1. trigonal Ba3Hf2ZrO9 (P-3m1), Cl_O (next to 1 Hf and 1 Zr), 1-in-18 replacement: DFT (r2SCAN) lattice constant a 5.968 Å, lattice constant c 7.353 Å, mean distance from the doped site to its 2 nearest neighbours 2.533 Å, change in volume per atom 3.509 %
2. hexagonal yttrium indium oxide (P6_3cm), Bi_In, 1-in-6 replacement: DFT (r2SCAN) substitution energy 2.18 eV